Calculated properties

1. Mo(110), with half a layer of O in threefold hollows (2×1), surface Mo atom (bonded to 2 O and 10 Mo, and to O of the adsorbate; 1.1 Å below the adsorbate-free surface's top heavy atom) beside intact adsorbed Hf(OMe)4, coverage 0.89 per nm²: r2SCAN+rVV10 d$_{min}$(Mo–O) 2.05 Å, longest Mo–O bond 2.15 Å, shortest Mo–Mo bond 2.52 Å, max. Mo-Mo bond distance 3.28 Å, Mo–O bond length to the adsorbate 2.36 Å